DFT results

BaSr<sub>4</sub>Zn in P4/mmm by DFT-PBEsol -> density of states within about 0.4 eV of the Fermi level 1.225 states/eV per atom
hcp Fe, Ti at a substitutional site, on 1 of 36 sublattice sites by GAM (remark: doubtful) -> density of states within about 0.4 eV of the Fermi level 1.145 states/eV per atom, spin polarisation near the Fermi level -72.27 %, largest spin moment on one atom 2.587 μB
HfTa<sub>3</sub>C<sub>4</sub> in Cmmm, neutral O interstitial, 32-atom supercell by hybrid DFT (HSE06) -> density of states within about 0.4 eV of the Fermi level 0.222 states/eV per atom
CaCu6O8 in Fm-3m, neutral Cu vacancy, 30-atom cell by hybrid DFT (HSE06) -> density of states within about 0.4 eV of the Fermi level 0.270 states/eV per atom